Relaxed structures from a DFT study of the gas-phase ligand exchange Sc(N(CH3)2)3 + Al(CH3)3 → Sc(N(CH3)2)2(CH3) + Al(N(CH3)2)(CH3)2

They can include metastable forms and fragments. Learned potentials proposed many of the starting structures.

A free molecule (5 C, 15 H, 2 N and 1 Sc atoms, singlet), relaxed in ωB97X-D3(BJ):
23
pbc="F F F"
Sc -0.185 -0.397 0.359
C -0.986 -1.883 1.806
H -2.052 -2.112 1.603
H -0.958 -1.494 2.843
H -0.456 -2.854 1.822
C 1.993 -2.17 -0.632
H 1.965 -2.745 -1.58
H 3.056 -2.105 -0.322
H 1.464 -2.769 0.13
N 1.383 -0.86 -0.769
C 2.051 -0.05 -1.764
H 1.569 0.938 -1.852
H 2.027 -0.519 -2.769
H 3.117 0.124 -1.513
C -0.831 2.544 -0.562
H 0.03 2.381 -1.23
H -0.607 3.436 0.056
H -1.701 2.802 -1.2
N -1.081 1.372 0.247
C -2.212 1.555 1.141
H -2.054 2.395 1.848
H -3.151 1.762 0.59
H -2.382 0.647 1.747

The products' complex (1 Al, 9 C, 27 H, 3 N and 1 Sc atoms, singlet), relaxed in ωB97X-D3(BJ):
41
pbc="F F F"
Sc 0.065 -0.258 1.16
C -2.002 -1.406 -0.903
H -1.164 -2.003 -1.285
H -2.529 -2.006 -0.14
H -2.705 -1.238 -1.741
N -1.517 -0.142 -0.342
C -2.631 0.63 0.227
H -3.166 0.053 1.004
H -2.264 1.556 0.694
H -3.364 0.92 -0.547
C 0.99 2.486 0.454
H 1.696 2.545 1.302
H 1.243 3.293 -0.257
H -0.017 2.698 0.845
N 1.03 1.164 -0.187
C 2.39 0.852 -0.639
H 2.739 1.567 -1.407
H 2.427 -0.154 -1.077
H 3.107 0.886 0.201
C 1.418 -2.776 0.12
H 0.922 -3.766 0.038
H 2.512 -2.96 0.146
H 1.204 -2.23 -0.815
N 0.959 -2.025 1.266
C 1.218 -2.706 2.519
H 0.855 -2.103 3.369
H 2.301 -2.886 2.68
H 0.712 -3.691 2.571
Al -0.371 0.909 -1.529
C -0.493 0.592 3.125
H 0.4 0.723 3.769
H -0.998 1.575 3.084
H -1.172 -0.089 3.675
C 0.3 -0.223 -2.993
H 1.054 0.323 -3.588
H -0.52 -0.478 -3.689
H 0.765 -1.176 -2.692
C -1.217 2.618 -2.01
H -1.576 3.219 -1.157
H -2.087 2.451 -2.671
H -0.516 3.256 -2.578

An intermediate (1 Al, 9 C, 27 H, 3 N and 1 Sc atoms, singlet), relaxed in ωB97X-D3(BJ):
41
pbc="F F F"
Sc 0.277 -0.671 -0.44
C 2.874 -0.865 0.918
H 3.013 -1.139 1.984
H 3.86 -0.968 0.421
H 2.617 0.21 0.895
N 1.847 -1.659 0.272
C 2.175 -3.067 0.271
H 3.122 -3.276 -0.267
H 2.291 -3.467 1.299
H 1.382 -3.653 -0.22
C -1.17 -3.042 -1.896
H -2.151 -3.448 -1.576
H -0.389 -3.633 -1.391
H -1.077 -3.235 -2.984
N -1.035 -1.638 -1.579
C -2.05 -0.835 -2.23
H -3.077 -1.113 -1.913
H -1.921 0.237 -1.994
H -2.013 -0.926 -3.335
C -0.148 0.285 2.463
H -0.363 -0.731 2.838
H -0.563 1.01 3.188
H 0.941 0.418 2.449
N -0.715 0.486 1.123
C -2.171 0.3 1.17
H -2.648 1.026 1.854
H -2.615 0.442 0.176
H -2.432 -0.715 1.517
Al -0.133 2.121 0.232
C -1.678 3.1 -0.498
H -2.268 2.525 -1.232
H -2.378 3.422 0.293
H -1.343 4.018 -1.013
C 0.913 1.355 -1.421
H 1.911 0.876 -1.338
H 1.143 2.379 -1.754
H 0.399 0.903 -2.294
C 1.188 3.079 1.334
H 0.766 3.402 2.302
H 2.095 2.492 1.561
H 1.527 3.995 0.818
